MgB2S4 (I4/m), (100) surface, 13.5 Å film by PBEsol → ionization potential 6.1 eV
La2Ir2Pt2P3 (I-4m2, #119) by r2SCAN → density of states within about 0.2 eV of the Fermi level 0.373 states/eV per atom
Ga3AlN2As2 (Pm, #6), neutral Li at an interstitial site (Li_i), cell size N_atoms = 32 by r2SCAN+D3(BJ)-ATM → density of states within about 0.4 eV of the Fermi level 0.098 states/eV per atom
NbWMoCu (F-43m, #216), Co substitutional on Cu (Co_Cu), 1 out of 8 by PBEsol (remark: doubtful: the moment doesn't fit the electron count, so bands are partly filled on this k-mesh) → net spin moment of the cell 1.111 μB, largest spin moment on one atom 1.081 μB
CrMnRuSb (F-43m, #216), neutral Mn antisite on the Sb site (Mn_Sb), 32 atoms per supercell, pure elements as reference by r2SCAN → defect formation energy 0.5 eV
CoNiPtSi3 (Pm, #6) by WC → density of states within about 0.4 eV of the Fermi level 0.267 states/eV per atom
Cd5HgS4Te2 (P1, #1), As substitutional on S (As_S) (site 3 of 4), 1 out of 16 by r2SCAN → substitution energy 2.1 eV
Rb2TeO2F4, (110) film, film thickness ca. 10 Å, Miller–Bravais indices {10-10} in the underlying hexagonal lattice by r2SCAN → theoretical band gap 4.0 eV
NaI3O8 (P-4, #81), P substitutional on O (P_O) (site 4 of 4), 3.12% P doping by PBEsol → net spin moment of the cell 1 μB, largest spin moment on one atom 0.509 μB
arsenic (C2/m, #12) by HSE06 → density of states within about 0.4 eV of the Fermi level 0.354 states/eV per atom
HfPt3Se6Te2 (P3m1), neutral Pt vacancy (site 3 of 3), 36-atom cell, from the pure elements by r2SCAN+D3(BJ) → defect formation energy 2.8 eV
Mg2Sc2MnS6, (110) film, about 10 Å thick (on the ordered crystal's own axes), with Se for the outermost S by HSE06 → largest spin moment on one atom 4.449 μB
W2Ir5Pt (Amm2, #38), neutral W vacancy (V_W) (site 2 of 2), cell size N_atoms = 32 by r2SCAN → mean outward shift of the defect site's first shell of neighbours 0.006 Å, largest shift of a host atom 0.048 Å
MgGeF4 (P1, #1) by HSE06 (remark: doubtful) → mean electron mass 1.68 electron masses
InGa2Sb3 (P3m1), Sn substituting for Sb (site 3 of 6), 1 in 18 by r2SCAN+D3(BJ)-ATM → substitution energy 0.7 eV
MnRuCoSn (F-43m, #216) by N12 → theoretical band gap 0.0 eV
FeNiB2 (P21/m, #11), (010) facet, d_slab = 9.0 Å by PBEsol → mean distance to the nearest neighbour 1.926 Å, distance between the film's outermost nuclei 7.437 Å, shortest distance between two atoms 1.762 Å
Ga4PAs2Sb (I-4) by PET-OMat-S (machine-learned potential) → shear modulus (Hill average) 38.24 GPa, Young's modulus (Hill average) 93.98 GPa, elastic constant C11 94.51 GPa, elastic constant C12 40.25 GPa, elastic constant C13 39.40 GPa, elastic constant C33 93.04 GPa
MgHf2O5 (Cmcm, #63), (010) facet, d_slab = 10.3 Å by HSE06@PBE → ionization potential 8.3 eV
Ag2AuGaF6 (C2/m), neutral Cu interstitial, 30-atom cell by PBEsol+U → net spin moment of the cell 1 μB, largest spin moment on one atom 0.438 μB
Sr2Zn3 (Cmce, #64), (110) facet, d_slab = 7.4 Å by HSE06 → theoretical band gap 0.0 eV
Ba2CaIn2Sb4 (C2/m, #12), (010) facet, d_slab = 10.2 Å by HSE06 (remark: doubtful) → density of states within about 0.2 eV of the Fermi level 0.329 states/eV per atom
In3GaSbAs3 (Pm, #6) by HISS+SOC (remark: doubtful: the cell and its end members may not have kept one structure) → energy of mixing from In3GaAs4 and In3GaSb4 in the Amm2 structure 28.41 meV/atom
Zr3AlC2 MAX phase (P63/mmc), Ge substituting for C, 1 in 12 by r2SCAN → density of states within about 0.4 eV of the Fermi level 0.298 states/eV per atom
In8PAs6Sb (Fmm2) by r2SCAN → theoretical gap between filled and empty levels 0.110 eV
Sc2ZrZn, (110) film, thickness ≈ 9 Å, indices referred to the ordered cell, Y substituted for the outermost Sc by PBEsol → density of states within about 0.2 eV of the Fermi level 1.083 states/eV per atom
ThFe2Ge2 (I4/mmm, #139), (101) facet, d_slab = 3.8 Å by HSE03 (remark: doubtful: it includes the strain energy of another functional's geometry) → surface energy 0.7 J/m²
Li4Sr3Ge2N6 (C2/m, #12), neutral N vacancy (V_N) (4-fold site), cell size N_atoms = 45 by PBEsol (remark: doubtful: the result may have an error that comes from the set-up or the analysis) → largest spin moment on one atom 0.046 μB
CuGaAl (P4/nmm, #129), (101) facet, d_slab = 9.9 Å by HSE06 → theoretical band gap 0.0 eV
SrCa2PdAl3Ge2 (Amm2, #38) by PBEsol → longitudinal speed of sound in a polycrystal 5.381 km/s, transverse speed of sound in a polycrystal 3.233 km/s, elastic Debye temperature 387.4 K
Ni4In2SnBi5 (P-42m, #111) by PET-OMat-S (machine-learned potential) → shear modulus (Hill average) 16.22 GPa, Young's modulus (Hill average) 45.20 GPa, highest zone-centre vibration of the computed cell 142.2 cm⁻¹, energy of mixing from Ni2InSn3 and Ni2InBi3 in the P42/mcm structure 19.64 meV/atom, Poisson's ratio (Hill average) 0.393, longitudinal speed of sound in a polycrystal 3.071 km/s
Ni3Bi2Se2 (I213, #199), Te substitutional on Se (Te_Se), 1 out of 8 by PBEsol → density of states within about 0.4 eV of the Fermi level 0.394 states/eV per atom